Calculations on a (110)-oriented CsCl-type BeCo surface (slab thickness = 10.9 Å) with rSCAN yield an electronic DOS in a window of about ±0.2 eV centered on the Fermi energy of 0.838 states/eV per atom, a degree of spin polarisation around EF of -34.93 % and a max. atomic spin moment ms of 1.427 Bohr magnetons.
With optB88-vdW, we obtain for a (110)-oriented AgAuCoGa surface (P4mm) (slab thickness = 8.2 Å) a work function φ of 4.9 eV.
With HSE06@PBE, we obtain for a 2D form of BiSbSeTe₂ (remark: doubtful) an EA of 3.9 eV.
With DFT (LDA), we obtain for the (100) surface of YCuAs2 (P4/nmm) (7.7 Å film) an electronic DOS in a window of about ±0.2 eV centered on the Fermi energy of 0.250 states/eV per atom.
Calculations on a neutral Cl vacancy defect (VCl) in ordered CsCl₀.₅Br₀.₅ (P4/mmm) (32-atom supercell at +1.2% (001) epitaxial strain) with DFT-PBEsol yield an avg. 1NN radial relaxation around the defect (+ outward, − inward) of 0.042 angstrom and a maximum host-atom displacement of 0.043 angstrom.
Calculations on the (010) surface of Ga4PAs3 (Cm) (10.1 Å film) with DFT-PBE yield an average nearest-neighbor distance ⟨dNN⟩ of 2.421 angstrom, a z_max − z_min of the slab's atomic positions of 8.614 angstrom and a separation of the closest pair of atoms of 2.347 angstrom.
With AM05, we obtain for a neutral O vacancy defect (VO) (site 1 of 4) in ordered Zr₀.₂₅Hf₀.₇₅O₂ (Pmmm) (24 atoms per supercell) a calculated maximum gap around the Fermi energy of 2.299 eV and a calculated energy separation between the highest filled and lowest empty states of 0.482 eV.
Calculations on AlAs₃GaIn (P1) with LAK yield a direction-averaged hole mass mh (harmonic mean) of 0.197 m₀.
Calculations on a 2D form of ordered In₀.₅Ga₀.₅Se (R3m) (2L) with PBE+D3(BJ) yield an energy of cleavage of 0.3 J/m^2.
With DFT-PBEsol, we obtain for a (010)-oriented Co₂GaLiO₄ surface (C2/m) (slab thickness = 4.2 Å) a calculated band gap of 0.0 eV.
Calculations on a (110)-oriented B2 ruthenium monoaluminide surface (Pm-3m) (slab thickness = 8.4 Å) with DFT-PBEsol yield a γ_surf of 2.5 J/m^2.
With DFT-PBEsol, we obtain for a (110)-oriented Pb₄PtRh surface (Cmme) (slab thickness = 10.1 Å) (remark: doubtful: it includes the strain energy of another functional's geometry) a γ_surf of 0.7 J/m^2.
With DFT-PBEsol, we obtain for a Nb atom occupying a Zr lattice site (NbZr) in AsCuSiZr (P4/nmm) (1 out of 8) an energy of substitution of 1.2 eV.
With PW91, we obtain for a (001)-oriented B20 AlPt surface (slab thickness = 9.7 Å) (remark: doubtful: it includes the strain energy of another functional's geometry) a γ_surf of 1.3 J/m^2.
Calculations on BaSrZrTiO6 (Pmmm) with DFT-PBEsol yield an average distance from Sr to its 12 nearest neighbors of 2.854 angstrom.
With DFT-PBEsol, we obtain for a neutral Ge vacancy defect (VGe) in GeO₆Si₂ (C2) (36 atoms per supercell) an avg. 1NN radial relaxation around the defect (+ outward, − inward) of -0.202 angstrom and a maximum host-atom displacement of 0.401 angstrom.
With DFT-PBEsol, we obtain for an As atom occupying a S lattice site (AsS) (next to 2 Cd and 2 Zn) in CdS₃Zn₂ (I-4m2) (1 out of 15) a cell spin magnetic moment of 1 Bohr magnetons and a max. atomic spin moment ms of 0.209 Bohr magnetons.
With r2SCAN+rVV10, we obtain for a (010)-oriented surface of titanium monosilicide (TiSi) (Cmmm) (slab thickness = 10.3 Å) an electronic DOS in a window of about ±0.2 eV centered on the Fermi energy of 0.629 states/eV per atom.
Calculations on a (100)-oriented Co₂Si₂TiV surface (Pmn2₁) (slab thickness = 3.6 Å) with DFT (LDA) yield a work function φ of 4.8 eV.
Calculations on a (100)-oriented Al₂BiLaO₆ surface (I-42m) (slab thickness = 10.7 Å) with DFT-PBE yield a γ_surf of 1.1 J/m^2.
With r2SCAN+rVV10, we obtain for a (10-10)-oriented CHf₂N₂Zr surface (P-3m1) (slab thickness = 5.6 Å) an electronic DOS in a window of about ±0.2 eV centered on the Fermi energy of 0.422 states/eV per atom.
With DFT (LDA), we obtain for a (11-20) film of CoAg (about 8 Å thick ({110} on the underlying cubic axes), with Ru for the outermost Ag) an electronic DOS in a window of about ±0.2 eV centered on the Fermi energy of 1.378 states/eV per atom, a degree of spin polarisation around EF of -72.75 % and a max. atomic spin moment ms of 1.914 Bohr magnetons.
With rev-vdW-DF2, we obtain for an As atom occupying a Sn lattice site (AsSn) (3-fold site) in CPtSiSn (R3m) (As doping level: 25%) an electronic DOS in a window of about ±0.4 eV centered on the Fermi energy of 0.250 states/eV per atom.
With DFT (LDA), we obtain for an As atom occupying a S lattice site (AsS) in hexagonal cadmium monosulfide (1 out of 24) (remark: doubtful) a cell spin magnetic moment of 0.000 Bohr magnetons and a max. atomic spin moment ms of 0.000 Bohr magnetons.